Simulation summary

1. LiRaAgAs2 in I-4m2, neutral Ag-on-Li antisite, 25-atom cell: DFT-r2SCAN (remark: doubtful: the average over energy may be far from the value at the Fermi level itself, and can even change the other way) DOS within ~0.4 eV of E_F 0.203 states/eV per atom
2. Ca₃Mg₅C₁₆ in Fmmm: DFT-r2SCAN E_f 0.10 eV per atom
3. WMoSSe₃, In-for-W substitution in a sheet, 1 in 6: r2SCAN+rVV10 largest on-site spin moment 0.469 μ_B
4. (112̄0)-oriented RaWF₆ surface in R3̄m, 3.8 Å film: DFT-PBEsol surface energy 0.22 J/m2
5. (010)-oriented CsTlCu₂Cl₄ surface in I222, 11.9 Å film: DFT-PBEsol surface energy 0.07 J/m2
6. (112̄0)-oriented wurtzite MgS surface in P6₃mc, 14.1 Å film: DFT-r2SCAN surface energy 0.65 J/m2
7. CuCd6InO8 in P-42m, Ga substituting for Cd (site 3 of 3), 1 in 12: r2SCAN+D4 substitution energy E_sub -2.11 eV
8. Pt₅NiGe₄ in Amm2: MACE-MPA-0 (machine-learned potential) lowest q = 0 optical phonon frequency ν_opt (minus sign if imaginary) 36.91 cm⁻¹
9. ZrNb₃V₈ in P3m1, Ta-for-vanadium substitution (site 2 of 4), 1 in 24: DFT-r2SCAN DOS within ~0.4 eV of E_F 1.143 states/eV per atom
10. Nb₈Pd in I4/mmm: DFT-r2SCAN a-axis lattice constant 9.732 Å, c 3.355 Å, density ρ 8.881 g/cm³, average nearest-neighbor distance 2.829 Å, average distance from Nb to its 8 nearest neighbors 2.841 Å
11. layered perovskite Sr₂RuO₄ in I4/mmm, K-for-Sr substitution, 1 in 10: DFT-HSE06 DOS within ~0.4 eV of E_F 0.355 states/eV per atom
12. (001)-oriented KLiO surface in Cmce, 9.6 Å film: DFT-HSE06 calculated direct band gap 3.188 eV
13. CaMgCu in P31m: MS1 DOS within ~0.4 eV of E_F 0.568 states/eV per atom
14. 6R-TaS₂, Ni-for-Ta substitution (site 2 of 2), 1 in 8: vdW-DF-cx DOS within ~0.4 eV of E_F 0.412 states/eV per atom
15. Rb2NaAs in P63/mmc, (11-20) surface, 10.8 Å film: DFT-PBEsol ionisation energy 2.63 eV
16. (110)-oriented Sc₂RuIn surface in P4/mmm, 9.2 Å film: DFT-r2SCAN DOS within ~0.2 eV of E_F 0.720 states/eV per atom